Simulation summary

1. clean TiN(100), reaction C3H9Si* + H2 → C3H10Si + H* at a full inhibitor layer of chlorotrimethylsilane (bound by SiMe3Cl → SiC3H9* + Cl*; 2.2 per nm²), 1.78 nm² cell: RPBE//r2SCAN+rVV10 (remark: r2SCAN+rVV10 missed its lab check on layers' densities and losses) ΔE_TS (vs. separated reactants) 0.88 eV, largest step barrier relative to a minimum on the path 0.50 eV, energy change of reaction from isolated reactants to adsorbed products 0.03 eV, reaction energy from the separated reactants to the separated products -0.68 eV, byproduct desorption energy, E_des -0.71 eV
2. amorphous SiO2 film surface with an areal OH density of 4.1/nm², reaction O-H* + AlCl3 → O-AlCl2* + HCl at a full inhibitor layer of (dimethylamino)trimethylsilane (bound by SiMe3(NMe2) + H* → SiC3H9* + C2H7N; 2.8 per nm²), 1.45 nm² cell: r2SCAN+rVV10 (remark: not checked against measurements; one patch of a glass that a learned potential made; the slab has a lower form) ΔE_TS (vs. separated reactants) 0.43 eV, activation energy E_a referenced to the adsorbed state 1.28 eV, ΔE_TS, inhibited minus uninhibited surface, each at its best site 1.63 eV, reaction energy from the separated reactants to the separated products -0.47 eV
3. amorphous Si3N4, surface groups: 4.3 NH2/nm² + 4.3 NH/nm², reaction N-H* + HfCl4 → N-HfCl3* + HCl at a full inhibitor layer of 1,2,4-triazole (bound by triazole + NH2* → C2H2N3* + NH3; 3.4 per nm²), less one molecule per cell,, 1.16 nm² cell: optB88-vdW//r2SCAN+rVV10 (remark: not checked against measurements; an unconfirmed saddle; its edge-sharing tetrahedra may be unusually reactive; one patch of a glass that a learned potential made; the slab has a lower form) ΔE_TS (vs. separated reactants) 0.28 eV, activation energy E_a referenced to the adsorbed state 2.30 eV, ΔE_TS, inhibited minus uninhibited surface, each at its best site 1.51 eV
4. amorphous HfO2 with 6.7 OH per nm², reaction MoCl5 → MoCl4* + Cl* at a full inhibitor layer of acetylacetone (enol) (bound by Hacac + OH* → C5H7O2* + H2O; 3.3 per nm²), less one molecule per cell,, 1.19 nm² cell: HSE06-D3(BJ)//r2SCAN+rVV10 (remark: not checked against measurements; one patch of a glass that a learned potential made; the top may be a constrained point on the way into the layer) ΔE_TS (vs. separated reactants) -0.30 eV, ΔE_TS, inhibited minus uninhibited surface, each at its best site 2.60 eV
5. clean W(110) surface, reaction MoCp2H2 → MoH(C5H5)2* + H* (MoCp2H2 = bis(cyclopentadienyl)dihydridomolybdenum) at a full inhibitor layer of acetic acid (bound by AcOH → C2H3O2* + ½ H2; 7.4 per nm²), less one molecule per cell,, 1.48 nm² cell: rev-vdW-DF2//r2SCAN+rVV10 (remark: not checked against measurements; from a constrained structure, not a true saddle; its electronic state is in doubt; the inhibitors move aside, over an unknown barrier) ΔE_TS (vs. separated reactants) 3.11 eV, activation energy E_a referenced to the adsorbed state 3.48 eV, ΔE_TS, inhibited minus uninhibited surface, each at its best site 7.59 eV
6. clean Ru(0001) surface, reaction Hf(NMe2)4 → C8H23HfN4* + H* (by C-H scission; Hf(NMe2)4 = tetrakis(dimethylamido)hafnium) at a full inhibitor layer of pivalic acid (bound by tBuCOOH → C5H9O2* + ½ H2; 3.8 per nm²), 1.57 nm² cell: optB88-vdW//r2SCAN+rVV10 (remark: not checked against measurements) ΔE_TS (vs. separated reactants) 0.74 eV, activation energy E_a referenced to the adsorbed state 1.61 eV, ΔE_TS, inhibited minus uninhibited surface, each at its best site 3.46 eV, energy change of reaction from isolated reactants to adsorbed products 0.19 eV
7. amorphous Al2O3 film surface with an areal OH density of 7.2/nm², reaction MoCl5 → MoCl4* + Cl* at a full inhibitor layer of hexafluoroacetylacetone (enol) (bound by Hhfac + OH* → C5HO2F6* + H2O; 2.7 per nm²), less one molecule per cell,, 1.11 nm² cell: optB88-vdW//r2SCAN+rVV10 (remark: not checked against measurements; one patch of a glass that a learned potential made; the slab has a lower form) ΔE_TS (vs. separated reactants) -0.46 eV, activation energy E_a referenced to the adsorbed state 0.51 eV, ΔE_TS, inhibited minus uninhibited surface, each at its best site 1.13 eV